clean AlN(10-10), surface Al atom (bonded to 3 N, and to Xe of the adsorbate; 0.1 Å below the adsorbate-free surface's top heavy atom) beside reacted XeF2 (split into Xe (on Al) and 2 × F (on Al)), coverage 1.08 per nm² by r²SCAN+rVV10 (remark: other products may be lower) -> shortest Al–N bond length 1.77 angstrom, Al-N bond length (max) 1.85 angstrom, d(Al–Xe_ads) 2.96 angstrom